Simulation summary

Crystal; Space group; Functional; Remark; Result
BaNb3O8; Amm2; r2SCAN; the magnetic order is undecided; "largest atomic moment 0.12 μB; magnetisation 0.04 T; size of the spin polarisation at Fermi level 27 %; lead of parallel spins over the best other order 2 meV per magnetic atom"
TiV2O6; P4_2/mnm; r2SCAN+U; -; "largest atomic moment 0.83 μB; magnetisation 0.26 T; lead of parallel spins over the best other order 5 meV per magnetic atom"
CuNi2O3; C2/m; r2SCAN+U+rVV10; -; "largest atomic moment 1.65 μB; magnetisation 0.00 T"
SrLaGd2Cu2TaO10; P-1; r2SCAN+U; -; "largest atomic moment 6.84 μB; magnetisation 0.00 T"